HSE06 gives a neutral Ga vacancy (site 6 of 6) in InGa6P3As4 (P1, #1) (28-atom simulation cell) a theoretical largest Eg near the Fermi energy of 1.314 eV and a theoretical E_LUMO − E_HOMO of 0.000 eV. HSEsol gives Nb on the Ti site in Hf3Ti2Sb3 (P6_3/mcm, #193) (doped with 25% niobium) a D(E) averaged from about 0.4 eV below to about 0.4 eV above EF of 0.621 states/eV per atom. r²SCAN gives a (110)-oriented Heusler TiCo2Al surface (Fm-3m, #225) (film 4.1 angstroms in thickness) (remark: doubtful) a magnetization M of 0.21 μ_B/atom. PBEsol predicts that a (110) film of VCoAs (about 8 Å thick (on the ordered crystal's own axes), with Fe for the outermost Co) has an average distance from each atom to its closest neighbor of 2.260 angstrom, a vertical height h between the lowest and highest atoms of 6.070 angstrom and a substituent–host NN distance in the slab of 2.115 angstrom. r2SCAN+rVV10 predicts that a (110)-oriented Fe5Co4Pd surface (P4/m, #83) (film 9.0 angstroms in thickness) has a D(E) averaged from about 0.2 eV below to about 0.2 eV above EF of 0.519 states/eV per atom, a spin polarization P close to the Fermi level of -47.02 % and a maximum site-projected spin moment of 3.324 μ_B. HSE06 gives Mg3ZnIn4As4Se4 (R3m) a formation energy of -0.77 eV atom⁻¹. LDA gives ZnCdSiF8 (Cm, #8) a theoretical electronic band gap of 3.84 eV. PBEsol predicts that P substituting for S in ScInS2 (P63/mmc) (1 in 16) has a ΔE_sub of 2.02 eV. PBEsol predicts that HfTi2Fe3Ir2RhGa3 (Cm) has a volume of 13.4 Å^3/atom. LDA predicts that a (11-20)-oriented InAl3P3Sb surface (R3m, #160) (film 6.1 angstroms in thickness) (remark: doubtful: it includes the strain energy of another functional's geometry) has a surface energy per unit area of 0.86 J m-2. PBEsol predicts that Cu5Si (P-62m, #189) has a lowest zone-center optical phonon frequency (negative if imaginary) of 124.6 cm⁻¹. r2SCAN+D3(BJ) predicts that a 2D form of ZrTeSe4 (C2/m, #12) (2L) has an ionization energy of 5.71 eV.